Simulation summary

We ran r²SCAN+U on KCeCu$_2$F$_8$ (space group I422) and found that its occupation n_3d per Cu atom is 9.2, its DOS-weighted average of E − E$_{VBM}$ over occupied Cu 3d states is -3.23 eV, its occupation n_2p per F atom is 5.6 and its DOS-weighted average of E − E$_{VBM}$ over occupied F 2p states is -5.28 eV. We ran r2SCAN meta-GGA on AgIn(SO4)2 (space group R-3) and found that its occupation n_4d per Ag atom is 10, its DOS-weighted average of E − E$_{VBM}$ over occupied Ag 4d states is -0.58 eV, its occupation n_5s per In atom is 0.5, its DOS-weighted average of E − E$_{VBM}$ over occupied In 5s states is -7.60 eV, its occupation n_5p per In atom is 0.8 and its DOS-weighted average of E − E$_{VBM}$ over occupied In 5p states is -6.42 eV. We ran r²SCAN+rVV10 on In(TeO$_3$)Cl (space group P2$_1$/c) and found that its occupation n_5s per In atom is 0.6, its DOS-weighted average of E − E$_{VBM}$ over occupied In 5s states is -5.53 eV, its occupation n_5p per In atom is 0.8, its DOS-weighted average of E − E$_{VBM}$ over occupied In 5p states is -3.57 eV, its occupation n_5s per Te atom is 1.4 and its DOS-weighted average of E − E$_{VBM}$ over occupied Te 5s states is -7.94 eV. We ran r2SCAN meta-GGA on RhPtZnAl (space group P4mm) and found that its occupation n_3p per Al atom is 2.3 and its occupied Al 3p band center relative to the Fermi level is -4.89 eV. We ran r2SCAN meta-GGA on MgNiRhSb (space group F$\bar{4}$3m) and found that its occupation n_5p per Sb atom is 3.8 and its occupied Sb 5p band center relative to the Fermi level is -4.93 eV. We ran r2SCAN meta-GGA on HfZr$_2$InN (space group P4/mmm) and found that its occupation n_5p per In atom is 2.4, its occupied In 5p band center relative to the Fermi level is -2.82 eV, its occupation n_2p per N atom is 4.1 and its occupied N 2p band center relative to the Fermi level is -5.34 eV. When NaCa$_2$Al$_2$(PO$_4$)$_2$(OH)F$_4$·2H$_2$O (space group P2$_1$/m) is calculated with r2SCAN meta-GGA, the occupation n_3p per Al atom is 0.6, the DOS-weighted average of E − E$_{VBM}$ over occupied Al 3p states is -4.81 eV, the occupation n_1s per H atom is 0.4, the DOS-weighted average of E − E$_{VBM}$ over occupied H 1s states is -6.79 eV, the occupation n_3p per P atom is 1.1 and the DOS-weighted average of E − E$_{VBM}$ over occupied P 3p states is -4.68 eV. When Sr$_2$AuZn$_4$Si$_3$ (space group P$\bar{4}$m2) is calculated with r2SCAN meta-GGA, the occupation n_5d per Au atom is 9.7, the occupied Au 5d band center relative to the Fermi level is -4.85 eV, the occupation n_3d per Zn atom is 10, the occupied Zn 3d band center relative to the Fermi level is -7.67 eV, the occupation n_3p per Si atom is 4.0 and the occupied Si 3p band center relative to the Fermi level is -2.79 eV. We ran r2SCAN meta-GGA on V$_6$PtIn (space group Pm$\bar{3}$) and found that its occupation n_5p per In atom is 2.8 and its occupied In 5p band center relative to the Fermi level is -3.03 eV. We ran r2SCAN meta-GGA on Hf$_5$Ge$_2$Si$_2$ (space group Cmce) and found that its occupation n_5d per Hf atom is 3.1, its occupied Hf 5d band center relative to the Fermi level is -2.35 eV, its occupation n_4s per Ge atom is 1.3, its occupied Ge 4s band center relative to the Fermi level is -8.94 eV, its occupation n_4p per Ge atom is 3.0 and its occupied Ge 4p band center relative to the Fermi level is -2.78 eV. When LiBa4Pu3O12 (space group C2/m) is calculated with r²SCAN+U, the occupation n_5p per Ba atom is 5.9, the DOS-weighted average of E − E$_{VBM}$ over occupied Ba 5p states is -11.95 eV, the occupation n_6d per Pu atom is 1.6, the DOS-weighted average of E − E$_{VBM}$ over occupied Pu 6d states is -3.74 eV, the occupation n_5f per Pu atom is 4.8 and the DOS-weighted average of E − E$_{VBM}$ over occupied Pu 5f states is -1.83 eV. We ran r2SCAN meta-GGA on SrNi$_2$Sn (space group Pmma) and found that its occupation n_3d per Ni atom is 8.9, its occupied Ni 3d band center relative to the Fermi level is -1.64 eV, its occupation n_5s per Sn atom is 1.7, its occupied Sn 5s band center relative to the Fermi level is -7.53 eV, its occupation n_5p per Sn atom is 3.4 and its occupied Sn 5p band center relative to the Fermi level is -2.54 eV.